Simulation summary

Task: estimate the r2SCAN result for Zr₃N₁₂Te₄ (space group No. 125) (no spin).
Answer: bulk modulus 156 GPa

Task: estimate the r2SCAN result for CoCu₅AgBe₃ (space group No. 99).
Answer: bulk modulus 157 GPa

Q: What does r2SCAN give for CuBe₇Al (space group No. 109)?
A: The bulk modulus is 128 GPa.

Q: What does r2SCAN give for Cu₃AlTe₄ (space group No. 31)?
A: The bulk modulus is 58 GPa.

Q: What does r2SCAN+rVV10 give for Tl₂InTaS₂ (space group No. 160)?
A: The bulk modulus is 52 GPa.

Task: estimate the r2SCAN result for Y2Mo3O12 (space group R-3c).
Answer: bulk modulus 45 GPa

Task: estimate the r2SCAN+rVV10 result for CaSnTe2 (space group C2/m).
Answer: bulk modulus 44 GPa

Q: What does r2SCAN give for Cu₂Pt₄SiB₂S₁₀ (space group No. 53)?
A: The bulk modulus is 104 GPa.

Q: What does r2SCAN give for Be2B2O5 (space group Pna21)?
A: The bulk modulus is 206 GPa.

Q: What does PBEsol give for Li₂AuSn (space group No. 216)?
A: The bulk modulus is 66 GPa.

Q: What does r2SCAN give for TaPtGa (space group No. 194)?
A: The bulk modulus is 218 GPa.

Q: What does r2SCAN+U give for Ba₂Cu₂O₅ (space group No. 33)?
A: The bulk modulus is 43 GPa.

Q: What does r2SCAN give for ordered In₀.₂₅Al₀.₇₅Sb (space group No. 121)?
A: The bulk modulus is 53 GPa.

Q: What does r2SCAN give for cubic BaSnO₃?
A: The bulk modulus is 159 GPa.
Experiment gives it a bulk modulus of 146 GPa (cubic, ceramic).

Q: What does r2SCAN+rVV10 give for CuCdBeGaTe4 (space group I-4)?
A: The bulk modulus is 54 GPa.

Q: What does r2SCAN+U give for CsCuO2 (space group Cmcm)?
A: The bulk modulus is 35 GPa.

Q: What does PBEsol give for BaSr₂Hf₆N₉ (space group No. 162)?
A: The bulk modulus is 189 GPa.

Task: estimate the r2SCAN result for PtGaAl (space group F-43m).
Answer: bulk modulus 141 GPa

Task: estimate the r2SCAN result for Na₂LiAu₂Sn₂ (space group No. 115).
Answer: bulk modulus 52 GPa

Q: What does PBEsol give for Na₂(CO₂)(C₂O₄) (space group No. 15)?
A: The bulk modulus is 14 GPa.

Q: What does r2SCAN give for MoO₂Cl₂ (space group No. 36)?
A: The bulk modulus is 10 GPa.

Task: estimate the r2SCAN result for SrAl₄O₇ (space group No. 15).
Answer: bulk modulus 114 GPa

Task: estimate the PBEsol result for VWFeCoSi₂ (space group No. 26).
Answer: bulk modulus 259 GPa

Task: estimate the r2SCAN result for Ti2WOs (space group Fm-3m).
Answer: bulk modulus 230 GPa